Crystal; Space group; Method; Result
Sc₆Ni₃Bi₄; P4̄m2, no. 115; r2SCAN+rVV10; "density 7.83 g/cm³; energy above the convex hull of competing phases 100 meV atom⁻¹; E_coh 4.48 eV per atom; D(EF) 0.35 per eV per atom"
spinel zinc indate; -; DFT-r2SCAN; "density 6.71 g/cm³; energy above the convex hull of competing phases 33 meV atom⁻¹; E_coh 4.28 eV per atom"
Mg₂Ir₂B; Immm, no. 71; DFT-PBEsol; "density 10.27 g/cm³; energy above the convex hull of competing phases -66 meV atom⁻¹; D(EF) 0.24 per eV per atom"
Na₂AlSi₃ON₅; P2₁, no. 4; DFT-r2SCAN; "density 3.10 g/cm³; energy above the convex hull of competing phases 0 meV atom⁻¹; E_coh 5.40 eV per atom"